First-principles data

optB88-vdW//rev-vdW-DF2 gives MoF5 adsorbed on Si-terminated tetragonal MoSi2(112) (remark: the same calculation in rev-vdW-DF2 missed its lab check) an adsorption energy (negative if bound) of -2.87 eV and a formation energy (against Mo(s), HF(g) and H2(g)) of -3.90 eV.
rev-vdW-DF2//r²SCAN+rVV10 predicts that hexafluorobutadiene adsorbed on amorphous SiO2 with 4.1 Si-CH3 per nm² (molecularly adsorbed at 0.69 per nm²) (remark: not checked against measurements; one small patch, and a learned potential made the glass; at best metastable, as a reacted form is lower in r2SCAN+rVV10) has an adsorption energy (negative if bound) of -0.48 eV.
r²SCAN+rVV10 predicts that N2O/a-HfO2 with 6.7 surface OH groups per nm² (molecularly adsorbed at 0.84 per nm²) (remark: not checked against measurements; one small patch, and a learned potential made the glass) has an adsorption energy (negative if bound) of -0.48 eV.
r²SCAN+rVV10 predicts that SiF4 on F- and NH-terminated β-Si3N4(0001) (6.0 and 6.0 per nm², respectively) (molecularly adsorbed at 0.67 per nm²) (remark: not checked against measurements) has an adsorption energy (negative if bound) of -0.36 eV.
r²SCAN+rVV10//rev-vdW-DF2 predicts that CH4 adsorbed on Mo(110) with a precoverage of 7.1 CH3 nm⁻² (1.12 nm² surface supercell) (remark: the same calculation in rev-vdW-DF2 missed its lab check on clean surfaces) has an adsorption energy (negative if bound) of -0.16 eV and a change in adsorption energy from the clean surface (positive if weaker) of 0.00 eV.
r²SCAN+rVV10 predicts that tBuOH adsorbed on bare Ir(111) (molecularly adsorbed at 0.98 per nm²) (remark: this method missed its lab check) has an adsorption energy (negative if bound) of -1.00 eV.
r²SCAN+rVV10 predicts that AlMe3 adsorbed on bare α-Al2O3(1-102) (molecularly adsorbed at 0.82 per nm²) (remark: not checked against measurements; counts from the monomer, though the vapour can be largely dimers) has an adsorption energy (negative if bound) of -2.65 eV.
RPBE-D3//r²SCAN+rVV10 gives NH2 adsorbed on diamond(100)-(2×1), with one H on each dimer atom (coverage 0.99 per nm², intact) (remark: not checked against measurements) an adsorption energy (negative if bound) of -0.18 eV.